Computed values

With r²SCAN+U+rVV10, we obtain for trigonal MnTlGeCl₆ (No. 149) a Mn spin moment magnitude (with SOC) of 4.46 Bohr magnetons and a Ge spin moment magnitude (with SOC) of 0.24 Bohr magnetons.
Calculations on rhombohedral IrMn₂Ba₃O₉ (No. 166) with r²SCAN yield an Ir spin moment magnitude (with SOC) of 0.00 Bohr magnetons.
Calculations on monoclinic IrAgF₅ (No. 15) with r²SCAN yield an Ir spin moment magnitude (with SOC) of 0.32 Bohr magnetons.
With r²SCAN+rVV10, we obtain for AuIrF6 (P-1) an Ir spin moment magnitude (with SOC) of 0.36 Bohr magnetons and a total spin magnetic moment with spin-orbit coupling of 1.45 μB per formula unit.
With r²SCAN+U, we obtain for double perovskite IrNiLa₂O₆ an Ir spin moment magnitude (with SOC) of 0.08 Bohr magnetons and a total spin magnetic moment with spin-orbit coupling of 1.48 μB per formula unit.
Calculations on rhombohedral Ir₂CaSr₇O₁₂ (No. 155) with r²SCAN yield an Ir spin moment magnitude (with SOC) of 0.11 Bohr magnetons and a total spin magnetic moment with spin-orbit coupling of 0.41 μB per formula unit.
Calculations on monoclinic Sr₂IrO₈H₈ (No. 14) with r²SCAN yield an Ir spin moment magnitude (with SOC) of 0.36 Bohr magnetons and a total spin magnetic moment with spin-orbit coupling of 0.44 μB per formula unit.
With r²SCAN, we obtain for monoclinic PuUNa₂N₄ (No. 10) a Pu spin moment magnitude (with SOC) of 3.40 Bohr magnetons and a total spin magnetic moment with spin-orbit coupling of 3.82 μB per formula unit.